{"formula": "C₇H₃F₂N", "sg": "P2₁/m", "case": "at p = 4 GPa", "xc": "r2SCAN+D3(BJ)", "remark": "without LO-TO splitting", "top optical phonon [cm-1]": 3293}
{"formula": "O₂Ta", "sg": "I4₁/a", "xc": "MACE-MPA-0 (machine-learned potential)", "remark": "without LO-TO splitting", "top optical phonon [cm-1]": 669}
{"formula": "RhCu5", "sg": "P2/m", "xc": "DFT (PBEsol)", "remark": "without LO-TO splitting", "top optical phonon [cm-1]": 280}
{"formula": "AlLaSe₃", "sg": "Pm3̄m", "xc": "SevenNet-l3i5 (machine-learned potential)", "remark": "without LO-TO splitting", "top optical phonon [cm-1]": 345}
{"formula": "PbSn₅Te₆", "sg": "C2/m", "xc": "PET-OMAD-S (machine-learned potential)", "remark": "without LO-TO splitting", "top optical phonon [cm-1]": 124}
{"formula": "CGeZr₂ MAX phase", "xc": "DFT (PBEsol)", "remark": "without LO-TO splitting", "top optical phonon [cm-1]": 571}
{"formula": "Au₅BiNi", "sg": "P4/mmm", "xc": "PET-OMat-S (machine-learned potential)", "remark": "without LO-TO splitting", "top optical phonon [cm-1]": 146}
{"formula": "C4H10Se", "sg": "P21", "xc": "rVV10", "remark": "without LO-TO splitting", "top optical phonon [cm-1]": 3026}
{"formula": "AsH₄O₈PRb₂", "sg": "C2", "xc": "MACE-MPA-0 (machine-learned potential)", "remark": "without LO-TO splitting", "top optical phonon [cm-1]": 2495}
{"formula": "Ir₆MnTa", "sg": "P4/mmm", "xc": "MACE-MPA-0 (machine-learned potential)", "remark": "without LO-TO splitting", "top optical phonon [cm-1]": 206}
{"formula": "AuIn₃P₂Te₂", "sg": "P4̄m2", "xc": "DFT (r2SCAN)", "remark": "without LO-TO splitting", "top optical phonon [cm-1]": 302}
{"formula": "La2PdNiBi2", "sg": "P-6m2", "xc": "DFT (PBEsol)", "remark": "without LO-TO splitting", "top optical phonon [cm-1]": 182}
{"formula": "FeMg₄Ni₄Ru₃Ta₄", "sg": "P4̄3m", "xc": "PET-OMat-S (machine-learned potential)", "remark": "without LO-TO splitting", "top optical phonon [cm-1]": 329}
{"formula": "FeO₃Pt", "sg": "R3̄", "xc": "MACE-MPA-0 (machine-learned potential)", "remark": "not the ground state; without LO-TO splitting", "top optical phonon [cm-1]": 584}
{"formula": "AlFe₂Ti", "sg": "P4/mmm", "case": "(100) biaxial strain, ε∥ = -2.25%, ε⊥ = 0", "xc": "vdW-DF2", "remark": "without LO-TO splitting", "top optical phonon [cm-1]": 378}
{"formula": "Hf₅N₈Sn", "sg": "F4̄3m", "xc": "PET-OMAD-S (machine-learned potential)", "remark": "without LO-TO splitting", "top optical phonon [cm-1]": 790}
{"formula": "Co₂FeMn₃", "sg": "P4/mmm", "xc": "MEAM (force field)", "remark": "without LO-TO splitting", "top optical phonon [cm-1]": 250}
{"formula": "CuPt₄Zn₃", "sg": "I4/mmm", "xc": "DFT (PBEsol)", "remark": "without LO-TO splitting", "top optical phonon [cm-1]": 222}
{"formula": "S₄Se₄Sn₃Zr", "sg": "P2/m", "xc": "PET-MAD-S 1.6+D3(BJ) (machine-learned potential)", "remark": "without LO-TO splitting", "top optical phonon [cm-1]": 326}
{"formula": "CaIn2S4", "sg": "R3m", "xc": "PET-OMAD-S+D3(BJ) (machine-learned potential)", "remark": "without LO-TO splitting", "top optical phonon [cm-1]": 348}
{"formula": "2H-LiS₂Ta", "xc": "SevenNet-0 (machine-learned potential)", "remark": "without LO-TO splitting", "top optical phonon [cm-1]": 374}
{"formula": "FLa₂NS", "sg": "C2/m", "xc": "PET-MAD-S 1.6 (machine-learned potential)", "remark": "without LO-TO splitting", "top optical phonon [cm-1]": 509}
{"formula": "MgInSnSb", "sg": "P4mm", "xc": "DFT (PBEsol)", "remark": "without LO-TO splitting", "top optical phonon [cm-1]": 205}
{"formula": "AlPd₆Sn", "sg": "Amm2", "xc": "PET-OMat-S (machine-learned potential)", "remark": "without LO-TO splitting", "top optical phonon [cm-1]": 220}
{"formula": "Ge₃Hf₂Nb₂", "sg": "C2/m", "xc": "PET-MAD-S 1.6 (machine-learned potential)", "remark": "without LO-TO splitting", "top optical phonon [cm-1]": 274}
{"formula": "PY", "sg": "Fm3̄m", "xc": "hybrid DFT (HSE06)", "remark": "without LO-TO splitting", "top optical phonon [cm-1]": 238}
{"formula": "Ba₅Bi₂O₂", "sg": "P4/mmm", "xc": "SevenNet-0 (machine-learned potential)", "remark": "without LO-TO splitting", "top optical phonon [cm-1]": 292}
{"formula": "C₂₃H₁₁F₅O₂S₂", "sg": "P1̄", "case": "at p = 0.5 GPa", "xc": "PET-OMat-S+D3(BJ) (machine-learned potential)", "remark": "without LO-TO splitting", "top optical phonon [cm-1]": 3215}
{"formula": "S₂Se₂SnZr", "sg": "Cm", "xc": "PET-MAD-S 1.6 (machine-learned potential)", "remark": "without LO-TO splitting", "top optical phonon [cm-1]": 321}
{"formula": "GeSi₃Sn₆", "sg": "R3m", "xc": "PET-OMAD-S (machine-learned potential)", "remark": "without LO-TO splitting", "top optical phonon [cm-1]": 367}
{"formula": "Al₄CuNiRu₂", "sg": "P4mm", "xc": "PET-OMat-S (machine-learned potential)", "remark": "without LO-TO splitting", "top optical phonon [cm-1]": 372}
{"formula": "Co₄InNiSe₈", "sg": "F4̄3m", "xc": "DFT (PBEsol)", "remark": "without LO-TO splitting", "top optical phonon [cm-1]": 287}